DFT results

Calculations on SnSSe [P3m1] with PBE+D3(BJ) yield a lattice parameter a of 3.751 Å and a c-axis length of 23.77 Å.

Calculations on a sheet of ScTeI with PBEsol yield a lattice parameter a of 4.055 Å and a thickness d from the bottommost to the topmost atom of 3.427 Å.